DFT results

ruthenium tetraboride (RuB4) (Pmmn, no. 59), (100) slab | r²SCAN+rVV10 | work function 5.09 eV
(010) Cr1 O4 W1 surface (Cmmm, no. 65) | DFT (r2SCAN) | work function 4.92 eV